{"formula": "Pd₂BaSi", "sg": "#63", "case": "(110) surface", "xc": "DFT-r2SCAN", "electron work function [eV]": 2.43}
{"formula": "Ni3Pt2Be2", "sg": "I4/mmm", "xc": "DFT-PBE", "magnetization M [μ_B/atom]": 0.00}
{"formula": "Pt₂YPr₂", "sg": "#148", "xc": "DFT-r2SCAN", "formation energy per atom [eV atom⁻¹]": -1.06}
{"formula": "MnLa₂LiO₆", "sg": "#14", "xc": "r²SCAN+U", "V/N [Å³/atom]": 11.5}
{"formula": "PtTa₂", "sg": "#129", "xc": "DFT-r2SCAN", "formation energy per atom [eV atom⁻¹]": -0.47}
{"formula": "NaGeSiH", "sg": "P3m1", "xc": "DFT-r2SCAN", "ρ_calc [g/cm^3]": 2.91, "signed distance to the hull of all other phases (positive above) [meV atom⁻¹]": 5, "crystal binding energy relative to isolated atoms [eV atom⁻¹]": 3.13}
{"formula": "AlLiS₂", "sg": "#156", "case": "(0001) surface", "xc": "r²SCAN+rVV10", "remark": "may be polar", "specific surface energy [J/m²]": 0.25}
{"formula": "BaSrTi2O6", "sg": "R3m", "xc": "DFT-r2SCAN", "formation energy per atom [eV atom⁻¹]": -3.43}
{"formula": "SnPt₅", "sg": "#189", "xc": "DFT-r2SCAN", "magnetization M [μ_B/atom]": 0.00}
{"formula": "BaHCl", "sg": "#129", "xc": "DFT-HSE06", "calculated minimum direct energy gap [eV]": 4.52}
{"formula": "HfO2: the (−111) surface of monoclinic HfO2 with 1 N and 3 H added, and 2 O removed, structure fdd1df", "xc": "PBEsol", "energy difference ΔE with respect to the starting configuration [eV]": -1.45}
{"formula": "beta-Sn", "sg": "#141", "case": "(100) surface", "xc": "DFT-r2SCAN", "specific surface energy [J/m²]": 0.50, "lab value": "Sn (I41/amd): mean surface energy 0.685 J/m² (at the melting point)"}
{"formula": "CrHg₂O₄", "sg": "#13", "xc": "DFT-HSE06", "calculated minimum direct energy gap [eV]": 2.47}
{"formula": "orthorhombic CaZrO3", "sg": "Pnma", "xc": "r²SCAN+rVV10", "magnetization M [μ_B/atom]": 0.00}
{"formula": "Al₄LaSr", "sg": "#191", "xc": "DFT-r2SCAN", "V/N [Å³/atom]": 27.0}
{"formula": "H–Si(O)(O)–CH2–Si–H dimers at +0.5% strain", "xc": "DFT-PBE", "strain and crowding energy E_strain+crowding [eV per dimer]": 0.65, "IE [eV]": 4.05}